DFT results

Within DFT-r2SCAN, Pd on Si's site in 4H-SiC [P63mc] (4H polytype, charge +2, on the Si site with 4 C at 1.89 to 1.90 Å, atom: Si with 4 C at 1.87 to 1.90 Å, 3.1 Å from the defect) is found to have a Si Bader charge q (ground state) of 2.72 e and a Bader charge difference Δq of Si (defective minus pristine crystal) of -0.01 e.
Within r2SCAN on r2SCAN+rVV10 geometries, a surface Si atom (bonded to Si and Ge, and to O of the adsorbate; 0.7 Å below the adsorbate-free surface's top heavy atom) beside adsorbed atomic O on buckled-dimer Si0.5Ge0.5(100)p(2×2) surface without adsorbates (adsorption density 0.82 nm⁻²) (remark: one random arrangement of the alloy; a bond of the surface opens; less sure, as electrons probably drifted into a level that the hole pulls down) is found to have a Bader charge of Si with the core hole (hole charge included) of 0.31 e.
Within r2SCAN on r2SCAN+rVV10 geometries, a Si atom (bonded to F and 3 C) of intact adsorbed SiMe3F on (2×2) phase of fcc-site O on Ir(111) at 1/4 ML coverage (adsorption density 0.98 nm⁻²) (remark: the hole is probably overscreened in this small cell) is found to have a Bader charge of Si with the core hole (hole charge included) of 2.17 e and a screening electrons gained by the adsorbate with the core hole (Bader count, which overstates charge transfer) of 0.24.
A Si atom (bonded to 3 C and Cl) of intact adsorbed SiMe3Cl on bare Cu(100) (coverage 0.99 per nm²) was studied in r2SCAN on r2SCAN+rVV10 geometries, where its ground-state QTAIM charge of Si equals 2.80 e.
Within r2SCAN on r2SCAN+rVV10 geometries, a Si atom (bonded to 3 H and N) of intact adsorbed SiH3(NiPr2) on bare AlN(10-10) (coverage 1.08 per nm²) (remark: at best metastable, as a reacted form is lower) is found to have a ground-state QTAIM charge of Si of 2.71 e, a Bader charge of Si with the core hole (hole charge included) of 1.88 e and a screening electrons gained by the adsorbate with the core hole (Bader count, which overstates charge transfer) of 0.22.
A Si atom (in C3H7Cl2Si; bonded to C and 2 Cl, and to O of the surface) of reacted Si(nPr)Cl3 (split into C3H7Cl2Si (on Cu and O) and Cl (on Cu)) on bare Cu2O(111) (coverage 0.81 per nm²) was studied in r2SCAN on r2SCAN+rVV10 geometries (remark: another termination may be more stable; the surface is metastable, as it has a lower form; includes a rearrangement of the slab; other products may be lower), where its ground-state QTAIM charge of Si equals 2.90 e.
Within r2SCAN on r2SCAN+rVV10 geometries, a Si atom (in C3H9Si; bonded to 3 C, and to O of the surface) of reacted SiMe3Cl (split into C3H9Si (on O) and Cl (on Al)) on hydroxylated α-Al2O3(0001) surface with 5.1 terminal and 5.1 bridging OH groups per nm² (adsorption density 0.73 nm⁻²) (remark: other products may be lower) is found to have a ground-state QTAIM charge of Si of 2.88 e, a Bader charge of Si with the core hole (hole charge included) of 2.10 e and a screening electrons gained by the adsorbate with the core hole (Bader count, which overstates charge transfer) of 0.21.
A surface Si atom (bonded to 3 Co and 3 Si, and to C of the adsorbate; level with the adsorbate-free surface's top heavy atom; one of 2 alike) beside reacted InMe3 (split into CH3In (on Co and Si), CH3 (on Co and Si) and CH3 (on Si)) on Si-terminated bare CoSi2(111) surface (outermost trilayer Si-Co-Si) (adsorption density 0.91 nm⁻²) was studied in r2SCAN on r2SCAN+rVV10 geometries (remark: other products may be lower), where its ground-state QTAIM charge of Si equals 1.03 e, its Bader charge of Si with the core hole (hole charge included) equals 0.00 e and its range of initial-state Si 2p3/2 core-level shifts among like atoms (max − min) equals 0.06 eV.
Within DFT-r2SCAN, silicon diffusing interstitially in HfC [Fm-3m, cubic] is found to have a Bader charge of Si in the lowest-energy configuration of 2.43 e, a Si magnetic moment in the lowest-energy configuration of 0 Bohr magnetons, a relaxation volume in the lowest-energy state of 17.2 Å^3, a shortest Si-C distance in the lowest-energy state of 1.89 Å and a shortest Si-Hf distance in the lowest-energy state of 2.37 Å.
Within r2SCAN on r2SCAN+rVV10 geometries, a surface Si atom (bonded to H, Si and 4 Ti; level with the adsorbate-free surface's top heavy atom) beside reacted H2Se (split into HSe (on Si and Ti) and H (on Si and Ti)) on bare, unpassivated (001) surface of the C54 polymorph of TiSi2 (adsorption density 0.64 nm⁻²) (remark: the thin slab distorts; the surface is metastable, as it has a lower form; other products may be lower) is found to have a ground-state QTAIM charge of Si of 0.01 e and a Bader charge of Si with the core hole (hole charge included) of -0.62 e.
Within DFT-r2SCAN, hafnium-site scandium (Sc(Hf)) in zircon-type HfSiO4 (charge -1, atom: Si with 4 O at 1.61 to 1.63 Å, 3.0 Å from the defect) is found to have a Si Bader charge q (ground state) of 3.19 e and a Bader charge difference Δq of Si (defective minus pristine crystal) of 0.00 e.
Within r2SCAN on r2SCAN+rVV10 geometries, a surface Si atom (bonded to 3 N, and to O of the adsorbate; 0.3 Å below the adsorbate-free surface's top heavy atom; Si-N 1.70 to 1.76 Å, Si-adsorbate O 1.65 Å) beside intact adsorbed Si(OEt)4 on bare (0001) face of beta-Si3N4 (adsorption density 0.67 nm⁻²) (remark: the surface is metastable, as it has a lower form; partly dissociated, with a bond stretched by over 18%) is found to have a ground-state QTAIM charge of Si of 3.10 e and a Bader charge of Si with the core hole (hole charge included) of 3.10 e.
Within r2SCAN on r2SCAN+rVV10 geometries, a Si atom (bonded to 2 H and 2 N, and to Si of the surface) of intact adsorbed SiH2(NEt2)2 on pristine p(2×2)-reconstructed Si(100) with buckled dimers (adsorption density 0.42 nm⁻²) (remark: partly dissociated, with a bond stretched by over 18%; at best metastable, as a reacted form is lower) is found to have a ground-state QTAIM charge of Si of 1.95 e, a Bader charge of Si with the core hole (hole charge included) of 0.94 e and a screening electrons gained by the adsorbate with the core hole (Bader count, which overstates charge transfer) of 0.89.
A surface Si atom (bonded to H, 4 Ni and Si; 0.2 Å above the adsorbate-free surface's top heavy atom) beside reacted BuSH (split into C4H9S (on Si) and H (on Si)) on clean NiSi(010) (Pnma setting, b the shortest axis) (adsorption density 0.89 nm⁻²) was studied in r2SCAN on r2SCAN+rVV10 geometries (remark: the thin slab distorts; the surface is metastable, as it has a lower form; other products may be lower), where its ground-state QTAIM charge of Si equals 0.96 e and its Bader charge of Si with the core hole (hole charge included) equals 0.03 e.
Within DFT-r2SCAN, tantalum-site silicon (Si(Ta)) in Ta5N6 [P6_3/mcm, hexagonal] (energetically preferred site among the inequivalent ones) is found to have a Bader charge on Si of 3.04 e, a local magnetic moment on Si of 0 Bohr magnetons, a V_rel of -5.2 Å^3 and a shortest Si-N interatomic distance of 1.96 Å.
A Si atom (in C3H9Si; bonded to 3 C, and to O of the surface) of reacted SiMe3Cl (split into C3H9Si (on O) and Cl (on In)) on hydroxylated bixbyite In2O3(111) substrate with 3.4 × 10¹⁴ bridging OH groups/cm² (adsorption density 0.56 nm⁻²) was studied in r2SCAN on r2SCAN+rVV10 geometries (remark: other products may be lower), where its ground-state QTAIM charge of Si equals 2.92 e, its Bader charge of Si with the core hole (hole charge included) equals 2.25 e and its screening electrons gained by the adsorbate with the core hole (Bader count, which overstates charge transfer) equals 0.27.
Within r2SCAN on r2SCAN+rVV10 geometries, a Si atom (bonded to H and 3 C, and to Hf of the surface) of intact adsorbed SiHMe3 on bare monoclinic HfO2(001) (coverage 0.95 per nm²) (remark: the surface is metastable, as it has a lower form; at best metastable, as a reacted form is lower) is found to have a ground-state QTAIM charge of Si of 2.75 e, a Bader charge of Si with the core hole (hole charge included) of 1.80 e and a screening electrons gained by the adsorbate with the core hole (Bader count, which overstates charge transfer) of 0.14.
Within DFT-r2SCAN, the complex formed by the potassium interstitial and silicon-site boron (K(i)–B(Si)) in α-quartz SiO2 (defect charge of 0) is found to have a Q_Si (Bader, single atom at r = 4.2 Å from the defect centre) of 3.23 e.
A Si atom (in ClH2Si; bonded to 2 H and Cl, and to 3 Ta of the surface) of the adsorbed product of the step SiH2Cl2 → SiH2Cl* + Cl* on clean Ta(110) surface (adsorption density 0.81 nm⁻²) was studied in r2SCAN on r2SCAN+rVV10 geometries (remark: the product may have lower forms), where its ground-state QTAIM charge of Si equals 1.09 e, its Bader charge of Si with the core hole (hole charge included) equals 0.22 e and its screening electrons gained by the adsorbate with the core hole (Bader count, which overstates charge transfer) equals 1.05.
A Si atom (bonded to 2 H and 2 N, and to N of the surface) of intact adsorbed SiH2(NHtBu)2 on distorted, bare (100) slab of cubic TaN (adsorption density 0.65 nm⁻²) was studied in r2SCAN on r2SCAN+rVV10 geometries (remark: the thin slab distorts; the surface is metastable, as it has a lower form), where its ground-state QTAIM charge of Si equals 2.92 e, its Bader charge of Si with the core hole (hole charge included) equals 2.31 e and its screening electrons gained by the adsorbate with the core hole (Bader count, which overstates charge transfer) equals 0.81.
A Si atom (bonded to 3 C and Cl) of intact adsorbed SiMe3Cl on clean h-La2O3(0001) surface (adsorption density 0.83 nm⁻²) was studied in r2SCAN on r2SCAN+rVV10 geometries (remark: at best metastable, as a reacted form is lower), where its ground-state QTAIM charge of Si equals 2.80 e.